First-principles data

compound & case & functional & remark & result \\
\hline
NH2/NH-terminated amorphous Si3N4 (4.3 NH2/nm², 4.3 NH/nm²) & reaction NH2* + HexSH → C6H13S* + NH3 (HexSH = hexanethiol), lateral cell area 1.16 nm², under 10 Pa of gas & transition-state theory on HSE06-D3(BJ)//r2SCAN+rVV10 & not checked against measurements; its edge-sharing tetrahedra may be unusually reactive; one patch of a glass that a learned potential made; the slab has a lower form & Arrhenius activation energy of desorption of the gaseous product (250 °C) 0.45 eV; log10 of the rate constant of desorption of the gaseous product in s⁻¹ (250 °C) 10.5 \\
bare (100) face of TiN & reaction [CH3O]* + Ru(PhEt)(Et-chd) → [CH3O]Ru(PhEt)* + Et-chd (Ru(PhEt)(Et-chd) = (1-ethyl-1,4-cyclohexadiene)(ethylbenzene)ruthenium) at a full inhibitor layer of trimethoxy(propyl)silane (bound by Si(nPr)(OMe)3 → SiC5H13O2* + CH3O*; 1.7 per nm²), lateral cell area 1.78 nm², under 10 Pa of gas & transition-state theory on rev-vdW-DF2//r2SCAN+rVV10 & not checked against measurements; a spectator ligand has slipped on or left its metal; the separated products may be too high; with estimated vibrations & Arrhenius activation energy of desorption of the gaseous product (250 °C) 0.68 eV; log10 of the rate constant of desorption of the gaseous product in s⁻¹ (250 °C) 12.1 \\
amorphous SiO2 with 4.1 OH per nm² & reaction O-H* + Ru(acac)2(CO)2 → O-Ru(acac)(CO)2* + Hacac (Ru(acac)2(CO)2 = bis(acetylacetonato)dicarbonylruthenium) at a full inhibitor layer of bis(dimethylamino)dimethylsilane (bound by SiMe2(NMe2)2 + H* → SiC4H12N* + C2H7N; 2.1 per nm²), 1.45 nm² cell, gas at 10 Pa & transition-state theory on ωB97M-V//r2SCAN+rVV10 & not checked against measurements; one patch of a glass that a learned potential made; the slab has a lower form; with estimated vibrations & Arrhenius activation energy of desorption of the gaseous product (250 °C) 1.23 eV; log10 of the rate constant of desorption of the gaseous product in s⁻¹ (250 °C) 7.0 \\
a-HfO2 slab with 6.7 surface OH per nm² & reaction [C2H5O]* + Hf(NEtMe)4 → NEtMe* + [C2H5O]Hf(NEtMe)3 (Hf(NEtMe)4 = tetrakis(ethylmethylamido)hafnium) at a full inhibitor layer of ethanol (bound by EtOH + OH* → C2H5O* + H2O; 5.9 per nm²), less one molecule per cell,, lateral cell area 1.19 nm², under 10 Pa of gas & transition-state theory on r2SCAN+rVV10 & not checked against measurements; one patch of a glass that a learned potential made; the separated products may be too high; with estimated vibrations & Arrhenius activation energy of desorption of the gaseous product (250 °C) 0.79 eV; log10 of the prefactor of desorption of the gaseous product in s⁻¹ (250 °C) 19.4; log10 of the rate constant of desorption of the gaseous product in s⁻¹ (250 °C) 11.8 \\